First-principles data

Compound & Symmetry & Case & Functional & Remark & Result \\
\hline
Ga$_{4}$PSb$_{3}$ & P-43m & -4.5% uniaxial strain along [111], other dimensions held & mBEEF & - & electronic DOS in a window of about ±0.2 eV centered on the Fermi energy 0.013 states/eV per atom; energy difference ΔE with respect to the unstrained lattice 32.88 meV atom⁻¹; uniaxial stress (+ tensile, − compressive) -6.498 GPa \\
BaGeRhSi$_{2}$ & I4mm & - & LDA+SOC & - & formation energy per atom -0.6 eV atom⁻¹ \\
Br$_{2}$Cs$_{2}$ORb$_{2}$ & I4/mmm & - & PBEsol & - & bulk modulus B$_{0}$ 13 GPa \\
CGe$_{9}$ & R3m & - & r2SCAN+rVV10+SOC & - & cell volume per atom 20 Å3/atom \\
Ag$_{2}$BaHfSSe$_{3}$ & P1 & - & r2SCAN & - & average ε$_{∞}$ 6.328; n$_{∞}$ (orientational average) 2.516 \\
Ge$_{2}$Mo$_{5}$Ti & P-4m2 & - & LDA & - & cell volume per atom 14 Å3/atom \\
CuMgRhSc & F-43m & - & PBEsol & doubtful: two programs disagree under PBEsol & intrinsic resistivity at 300 K 16 μΩ-cm \\
Rb2InBiI6 & R3 & at 4 GPa & PBEsol & - & calculated min. direct gap 1.271 eV \\
3R-niobium disulfide & - & - & rVV10 & - & cell volume per atom 20 Å3/atom \\
Hf$_{2}$N$_{2}$Te & P6$_{3}$/mmc & - & TASK & - & electronic DOS in a window of about ±0.2 eV centered on the Fermi energy 0.039 states/eV per atom \\
ZnTiF$_{6}$ (zinc hexafluorotitanate) & Fm-3m & - & PET-MAD-S 1.6 (machine-learned potential) & - & cell volume per atom 15 Å3/atom \\
Al$_{3}$InN$_{6}$Sc$_{2}$ & P-3m1 & - & HSE06 & - & calculated bandgap 2.4 eV \\